Relaxed structures from a DFT study of a Ta vacancy in a stack of amorphous SiO2 between TaN(001) electrodes with 4.0 more O per nm²

They can include metastable forms and reference structures, such as a clean host or a free molecule. Learned potentials proposed many of the starting structures, and made any amorphous part.

A periodic cell (N65O104Si47Ta65), relaxed in r2SCAN:
281
Lattice="11.2093 0 0 0 11.2093 0 0.1542 0.5646 28.8184" pbc="T T T"
N 4.275 1.54 0.003
Ta 3.751 3.695 0.013
Ta 1.267 5.427 0.007
N 11.189 0.725 0.059
N 8.607 2.352 0.06
Ta 10.761 2.932 0.069
N 1.683 3.205 0.087
N 5.967 4.152 0.082
N 3.39 5.942 0.149
N 7.702 6.763 0.111
Ta 9.928 7.217 0.062
N 0.899 7.586 0.064
Ta 7.214 8.909 0.091
Ta 9.1 0.162 0.224
Ta 2.157 0.965 0.218
N 10.286 5.039 0.192
N 8.17 4.658 1.628
Ta 5.167 8.558 2.012
N 6.405 1.989 2.095
Ta 9.546 9.469 2.13
Ta 2.598 10.251 2.085
Ta 4.144 1.672 2.207
N 10.803 2.841 2.243
N 4.032 3.871 2.162
N 1.096 5.287 2.16
N 5.514 6.349 2.169
N 9.906 7.239 2.226
N 3.024 8.086 2.209
N 7.422 8.78 2.224
Ta 6.796 10.896 2.202
N 8.85 0.435 2.29
Ta 11.053 0.585 2.272
Ta 8.543 2.616 2.297
Ta 1.869 3.266 2.263
Ta 6.189 4.218 2.308
Ta 3.243 5.92 2.298
Ta 0.951 7.478 2.283
N 0.521 9.678 2.304
N 4.679 10.74 2.283
N 1.973 1.123 2.356
Ta 10.143 4.988 2.354
Ta 7.749 6.623 2.35
N 4.994 8.412 4.238
N 4.492 1.504 4.331
Ta 6.546 2.195 4.259
Ta 3.781 3.619 4.342
Ta 1.323 5.559 4.317
Ta 9.823 7.037 4.335
N 9.39 9.192 4.345
N 2.578 10.229 4.341
N 6.947 11.174 4.334
N 0.089 0.89 4.395
Ta 10.625 2.952 4.35
Ta 5.695 6.388 4.364
Ta 7.179 8.921 4.421
Ta 9.162 0.175 4.478
N 1.588 3.379 4.544
N 5.913 4.25 4.535
Ta 8.175 4.607 4.455
N 3.537 5.828 4.467
N 0.688 7.7 4.465
Ta 0.324 9.869 4.53
Ta 4.804 10.544 4.513
Ta 2.272 1.269 4.553
N 8.626 2.373 4.553
Ta 2.891 7.982 4.584
N 10.387 5.023 4.682
N 7.758 6.786 4.672
Ta 4.164 1.643 6.482
N 6.339 1.885 6.469
Ta 5.293 8.596 6.481
Ta 6.782 10.955 6.518
N 8.952 0.385 6.61
Ta 11.169 0.583 6.557
N 3.902 3.844 6.635
N 8.168 4.673 6.638
Ta 3.299 6.019 6.627
Ta 0.995 7.536 6.63
Ta 9.465 9.461 6.564
Ta 2.4 10.234 6.563
N 2.027 1.161 6.72
N 10.731 2.806 6.681
Ta 6.089 4.07 6.721
N 1.212 5.425 6.72
N 5.574 6.349 6.692
N 9.949 7.183 6.7
N 3.138 8.195 6.718
N 7.431 8.87 6.655
N 4.578 10.7 6.673
Ta 8.463 2.489 6.794
Ta 1.736 3.331 6.845
N 0.351 9.618 6.783
Ta 7.762 6.79 6.941
Ta 10.317 4.952 6.962
Ta 6.574 2.171 8.636
N 11.165 0.67 8.727
N 4.336 1.642 8.655
N 5.176 8.55 8.668
N 9.452 9.373 8.744
N 2.539 10.303 8.746
N 6.813 11.068 8.651
Ta 8.957 0.341 8.804
N 6.038 4.3 8.833
Ta 8.339 4.622 8.845
N 3.424 5.938 8.762
N 0.811 7.554 8.818
Ta 2.887 8.135 8.844
Ta 4.762 10.608 8.811
Ta 2.212 1.31 8.903
Ta 3.794 3.761 8.889
Ta 9.773 7.2 8.852
Ta 7.343 8.809 8.905
N 8.711 2.494 9
Ta 10.843 2.894 9.004
Ta 5.695 6.412 8.976
Ta 0.488 9.744 8.95
N 1.722 3.333 9.169
Ta 1.294 5.377 9.16
N 7.752 6.67 9.247
N 10.404 5.126 9.257
O 8.668 11.331 10.639
O 3.177 8.314 10.712
O 4.643 10.851 10.707
O 2.465 1.122 10.8
O 4.176 3.722 10.801
O 5.229 6.683 10.841
O 7.077 8.982 10.793
O 0.215 9.559 10.835
O 10.973 2.389 10.974
O 1.519 5.55 11.089
O 9.527 7.721 11.419
Si 3.676 0.524 11.677
O 6.72 3.234 11.665
O 9.138 3.912 11.693
Si 4.225 7.613 11.729
Si 5.108 3.18 11.992
Si 10.492 8.989 12.012
Si 10.027 2.639 12.226
O 7.551 5.774 12.183
Si 8.517 11.235 12.228
O 4.598 1.684 12.348
Si 6.63 9.177 12.326
Si 7.772 4.194 12.522
Si 2.061 5.694 12.611
Si 8.505 7.013 12.59
O 5.098 8.715 12.56
O 8.933 1.494 12.691
O 3.272 6.777 12.724
O 9.604 10.135 12.697
O 7.051 10.711 12.72
O 3.001 10.775 12.792
O 7.572 8.172 13.197
O 0.124 8.373 13.228
O 5.211 4.145 13.289
O 2.701 4.381 13.302
O 10.543 2.999 13.742
O 0.895 5.991 13.683
O 9.534 6.487 13.704
O 8.12 3.913 14.1
Si 11.001 7.048 14.107
Si 3.978 4.449 14.288
Si 2.532 10.802 14.305
O 1.082 0.33 14.696
Si 9.38 3.16 14.888
O 2.038 9.425 15.102
O 4.445 5.73 15.173
O 3.707 11.454 15.224
O 3.752 3.224 15.304
O 8.725 1.821 15.57
O 10.927 7.322 15.679
O 6.158 2.255 15.847
Si 0.969 10.423 15.923
O 10.098 3.916 16.15
O 10.712 9.848 16.289
Si 7.447 1.555 16.521
Si 4.794 2.845 16.473
O 7.065 11.193 16.706
Si 4.82 5.737 16.766
Si 10.262 8.321 16.76
Si 3.497 11.478 16.847
O 8.667 7.983 16.931
O 6.084 6.751 17.017
O 1.924 11.055 17.132
O 5.221 4.22 17.232
O 4.014 1.735 17.357
O 3.386 6.014 17.498
O 4.535 10.429 17.506
Si 10.805 3.623 17.587
O 1.019 4.458 17.694
Si 7.255 7.655 17.746
O 10.962 1.994 17.83
Si 6.108 10.55 17.872
O 7.672 2.179 18.024
O 11.126 8.156 18.094
O 6.614 9.065 18.143
Si 2.266 5.275 18.42
O 9.816 4.109 18.788
Si 0.443 1.311 19.148
O 1.949 1.844 19.069
O 7.634 6.924 19.121
O 6.272 11.513 19.167
O 3.077 4.208 19.34
O 1.644 6.482 19.298
Si 0.33 7.403 19.448
Si 7.273 1.555 19.469
O 0.465 10.927 19.46
O 10.304 6.442 19.752
Si 2.794 2.782 20.047
Si 9.812 4.973 20.149
O 8.605 0.991 20.198
O 4.089 1.87 20.325
O 10.991 1.95 20.488
O 6.499 2.589 20.486
O 0.546 8.526 20.57
Si 7.872 6.749 20.706
O 8.338 5.195 20.821
Si 0.484 10.103 20.878
O 7.776 9.992 21.165
O 10.833 4.423 21.255
Si 5.274 1.984 21.404
O 1.924 3.094 21.392
Si 8.839 11.19 21.443
O 6.626 7.503 21.533
O 8.954 7.708 21.535
Si 0.316 3.011 21.569
O 10.32 10.561 21.616
O 1.776 10.356 21.853
Si 7.713 8.649 22.057
O 6.022 0.763 22.179
O 4.414 2.574 22.673
O 8.51 0.717 22.863
O 11.066 2.559 23.037
Si 7.033 0.995 23.444
Si 2.345 10.2 23.379
O 7.689 9.213 23.561
O 3.637 11.21 23.554
Si 3.712 1.627 23.821
O 2.856 8.738 23.896
O 2.15 1.844 23.981
O 6.954 2.482 24.1
O 1.043 10.446 24.303
Si 0.703 2.353 24.387
O 6.535 11.254 24.63
O 8.698 7.531 24.938
O 1.116 3.783 25.016
O 3.919 6.587 25.012
Si 8.448 9.121 24.993
O 4.532 2.084 25.144
O 5.679 4.55 25.053
O 5.146 8.982 25.07
O 9.721 10.115 25.076
O 10.553 5.673 25.176
Si 3.728 8.2 25.161
O 11.097 1.287 25.315
Si 5.915 2.955 25.268
Si 11.151 10.853 25.388
Si 5.959 10.213 25.704
Si 4.789 5.575 25.941
Si 9.445 6.55 25.943
Si 0.374 4.763 26.025
O 7.405 9.523 26.253
O 8.452 5.511 26.693
O 3.111 8.501 26.658
O 6.525 2.669 26.759
O 5.127 11.011 26.803
O 3.95 4.583 26.927
O 1.299 5.745 26.919
O 5.674 6.571 26.885
O 0.404 10.427 26.864
O 10.807 3.714 27.003
O 10.124 7.574 26.989
Ta 8.184 4.921 28.483
Ta 3.191 8.678 28.569
N 5.324 8.932 28.558
N 2.691 10.697 28.643
Ta 6.577 2.576 28.674
N 9.52 9.855 28.728
Ta 5.791 6.913 28.77
Ta 0.479 10.275 28.788
Ta 4.905 11.047 28.761
N 7.055 11.669 28.809
